First-principles data

* o-HfO2 (space group #29), Ag(Hf) center: r2SCAN with HSE06 band edges (-2/-3) defect level above the top of the valence band 3.01 eV, (-2/-3) defect level below the bottom of the conduction band 3.07 eV
* BaGe2O5 (space group #64), La(Ba) center: HSE06 (+1/0) defect level above the top of the valence band 3.88 eV, (+1/0) defect level below the bottom of the conduction band 0.02 eV